DFT results

Ir3ZrY2 [P4/mmm] | DFT (r2SCAN) | crystallographic density D_x 12.12 g/cc | average nearest-neighbour interatomic distance 2.873 Å | a-axis length 3.283 Å | cell length c 10.75 Å | avg. NN distance at the Zr site (8 neighbors) 2.808 Å